Calculated properties

crystal	symmetry	case	method	remark	result
GaP	F-43m	Ni on Ga's site at the perfect screw dislocation, Burgers vector 1/2⟨110⟩, line along ⟨110⟩, core structure: glide set, reconstructed with a double period, one defect per 15.4 Å of line	r²SCAN	-	distance from Ni to its nearest atom (in the bulk, charge -1) 2.27 Å; Löwdin charge of Ni (in the bulk, charge -1) 0.83 e; Hirshfeld moment of Ni (in the bulk, charge -1) 1.23 μB
extra Ni atom in amorphous SiOₓ with x = 1.75	-	charge state +2, averaged over the lowest-energy site in each cell	r²SCAN	this method missed its lab check; the glass is a bond-switching model	distance from Ni to its nearest atom 1.97 Å